Simulation summary

alpha-Al2O3 (R-3c), nearest-neighbor Ga_Al–La_Al pair, charge -1, spin 1/2, about C1 symmetry, nucleus: O with 3 Al at 1.84 to 1.97 Å, 2.28 Å from the atom with the most spin by HSE06 (remark: this charge is never the stable one) => ¹⁷O A-tensor eigenvalue of smallest magnitude -42.0 MHz, ¹⁷O HFC principal value A_ii (second largest in magnitude) -42.1 MHz, ¹⁷O HFC principal value A_ii (greatest in magnitude) -57.2 MHz, A_iso^core(¹⁷O) 3.21 MHz
monoclinic HfO2 (P21/c), Os_Hf center, charge +3, spin 1/2, about C1 symmetry, nucleus: O with 1 Os at 1.96 Å and 2 Hf at 2.14 to 2.16 Å, 1.96 Å from the atom with the most spin by HSE06 => ¹⁷O A-tensor eigenvalue of smallest magnitude 2.23 MHz, ¹⁷O HFC principal value A_ii (second largest in magnitude) 7.23 MHz, ¹⁷O HFC principal value A_ii (greatest in magnitude) -13.8 MHz, A_iso^core(¹⁷O) 1.99 MHz